{"formula": "cubic perovskite NbO3Sr", "sg": "Pm-3m", "case": "(100) surface", "xc": "r²SCAN+rVV10", "work function φ [eV]": 2.45}
{"formula": "CuNb6Te", "sg": "Pm-3", "case": "(100) surface", "xc": "r2SCAN", "work function φ [eV]": 3.83}